First-principles data

The (4-3-11) surface of La3Pd4 (space group R-3) was studied in PBEsol, where its surface energy equals 1.0 J/m2. Within r2SCAN, rhombohedral AlAsCdS (space group R3m) is found to have a formation energy of -0.8 eV/atom.